Q: What does MS2 give for TiInN₂ [P4/mmm] (1/1 superlattice)?
A: The density of states within about 0.4 eV of the Fermi energy is 0.417 states/eV per atom.

Q: What does DFT (PBEsol) give for TaNb₃ [Fm3̄m]?
A: The density of states within about 0.4 eV of the Fermi energy is 1.332 states/eV per atom, the highest Γ-point phonon frequency of the simulation cell is 211.1 cm-1 and the mixing enthalpy (reference states: Nb and Ta, both in space group Im3̄m) is -0.230 meV per atom.

Q: What does DFT (PBEsol) give for Ru3Pd [Pm-3m]?
A: The density of states within about 0.4 eV of the Fermi energy is 1.181 states/eV per atom, the G_Hill is 178.1 GPa, the modulus of elasticity (Hill average) is 448.5 GPa, the highest Γ-point phonon frequency of the simulation cell is 217.5 cm-1, the mixing enthalpy (reference states: Pd and Ru, both in space group Fm3̄m) is 139.3 meV per atom and the Poisson's ratio (Hill) is 0.259.

Q: What does DFT (PBEsol) give for In3Sn [I4/mmm] (remark: doubtful: the k-mesh, or the interpolation on it, may be too coarse)?
A: The density of states within about 0.4 eV of the Fermi energy is 0.447 states/eV per atom.